First-principles data

Task: estimate the r²SCAN+rVV10 result for Bi2Y2O (space group C2/m).
Answer: density 7.97 g/cm³, energy above competing phases 94 meV/atom, cohesive energy 5.18 eV/atom and states at Fermi level 0.22 per eV per atom

Q: What does r2SCAN meta-GGA give for CoLa2Sr (space group R3m)?
A: The density is 4.79 g/cm³, the energy above competing phases is 79 meV/atom, the cohesive energy is 3.56 eV/atom and the states at Fermi level is 0.73 per eV per atom.